{"compound": "YBiO₄", "space_group": "C2/c, No. 15", "method": "DFT (r2SCAN)", "optical dielectric constant calculated with r2SCAN": 5.65}
{"compound": "Cs₂RbGaOS₂", "space_group": "P2₁/c, No. 14", "method": "DFT (r2SCAN)", "optical dielectric constant calculated with r2SCAN": 3.28}
{"compound": "InGeS", "space_group": "P3̄m1, No. 164", "method": "DFT (r2SCAN)", "optical dielectric constant calculated with r2SCAN": 8.37}
{"compound": "As4S3", "space_group": "R3", "method": "DFT (r2SCAN)", "optical dielectric constant calculated with r2SCAN": 4.84}
{"compound": "LuB₃O₆", "space_group": "Cc, No. 9", "method": "DFT (r2SCAN)", "optical dielectric constant calculated with r2SCAN": 2.97}
{"compound": "Tl₂AgAl₃Si₃O₁₂", "space_group": "P6₃, No. 173", "method": "DFT (r2SCAN)", "optical dielectric constant calculated with r2SCAN": 2.99}
{"compound": "Zn(OH)2·H2O", "space_group": "P31c", "method": "DFT (r2SCAN)", "optical dielectric constant calculated with r2SCAN": 2.18}
{"compound": "chalcopyrite ZnSiAs2", "space_group": "I-42d", "method": "DFT (r2SCAN)", "optical dielectric constant calculated with r2SCAN": 10.91, "measured": "electronic permittivity = 10.475 (along c)"}
{"compound": "BaPbAl₄O₈", "space_group": "P2₁, No. 4", "method": "DFT (r2SCAN)", "optical dielectric constant calculated with r2SCAN": 3.21}
{"compound": "Rb₆BaSnNb₆O₂₁", "space_group": "R3, No. 146", "method": "DFT (r2SCAN)", "optical dielectric constant calculated with r2SCAN": 4.88}
{"compound": "ZnAl₂SnN₄", "space_group": "I4̄, No. 82", "method": "DFT (r2SCAN)", "optical dielectric constant calculated with r2SCAN": 5.29}
{"compound": "monoclinic Bi₄Ti₃O₁₂", "method": "DFT (r2SCAN)", "optical dielectric constant calculated with r2SCAN": 6.24}
{"compound": "ordered Mg₀.₇₅Zn₀.₂₅S", "space_group": "P4̄3m, No. 215", "method": "DFT (r2SCAN)", "optical dielectric constant calculated with r2SCAN": 4.13}
{"compound": "AlNbO₄", "space_group": "I4₁md, No. 109", "method": "DFT (r2SCAN)", "optical dielectric constant calculated with r2SCAN": 4.77}
{"compound": "ScSbO4", "space_group": "P2/c", "method": "DFT (r2SCAN)", "optical dielectric constant calculated with r2SCAN": 4.19}
{"compound": "LiCaCuSiS₄", "space_group": "P3₁, No. 144", "method": "DFT (r2SCAN)", "optical dielectric constant calculated with r2SCAN": 5.14}
{"compound": "ordered RbTa₀.₅Nb₀.₅O₃", "space_group": "I4mm, No. 107", "method": "DFT (r2SCAN)", "optical dielectric constant calculated with r2SCAN": 4.77}
{"compound": "Tl₃VO₄", "space_group": "P6₃, No. 173", "method": "DFT (r2SCAN)", "optical dielectric constant calculated with r2SCAN": 5.21}
{"compound": "Cs4Sr4(AsO3)3(BO3)", "space_group": "R3", "method": "DFT (r2SCAN)", "optical dielectric constant calculated with r2SCAN": 2.80}
{"compound": "LiScF₄", "space_group": "I4₁/a, No. 88", "method": "DFT (r2SCAN)", "optical dielectric constant calculated with r2SCAN": 2.44}
{"compound": "KLaAlNbO₆", "space_group": "F4̄3m, No. 216", "method": "DFT (r2SCAN)", "optical dielectric constant calculated with r2SCAN": 4.62}
{"compound": "Na₃SbTe₃", "space_group": "P2₁3, No. 198", "method": "DFT (r2SCAN)", "optical dielectric constant calculated with r2SCAN": 7.17}
{"compound": "LiAl2PS2", "space_group": "Cmc21", "method": "DFT (r2SCAN)", "optical dielectric constant calculated with r2SCAN": 4.89}
{"compound": "β-Rh₂O₃", "method": "DFT (r2SCAN)", "optical dielectric constant calculated with r2SCAN": 14.44}
{"compound": "Mg₂Sn(CN₂)N₂", "space_group": "P3̄m1, No. 164", "method": "DFT (r2SCAN)", "optical dielectric constant calculated with r2SCAN": 4.75}
{"compound": "NaTaO₃", "space_group": "R3c, No. 161", "method": "DFT (r2SCAN)", "optical dielectric constant calculated with r2SCAN": 4.63}
{"compound": "As₂Se₅", "space_group": "Fdd2, No. 43", "method": "DFT (r2SCAN)", "optical dielectric constant calculated with r2SCAN": 6.38}
{"compound": "Cd₂GaF₇", "space_group": "P2₁/c, No. 14", "method": "DFT (r2SCAN)", "optical dielectric constant calculated with r2SCAN": 2.60}
{"compound": "CsSrH₃", "space_group": "Pm3̄m, No. 221", "method": "DFT (r2SCAN)", "optical dielectric constant calculated with r2SCAN": 3.06}
{"compound": "Mg₂InPSe₂", "space_group": "P3m1, No. 156", "method": "DFT (r2SCAN)", "optical dielectric constant calculated with r2SCAN": 5.81}
{"compound": "ThMo₂O₈", "space_group": "P3̄m1, No. 164", "method": "DFT (r2SCAN)", "optical dielectric constant calculated with r2SCAN": 3.52}
{"compound": "chalcopyrite CuAlS₂", "method": "DFT (r2SCAN)", "optical dielectric constant calculated with r2SCAN": 5.91}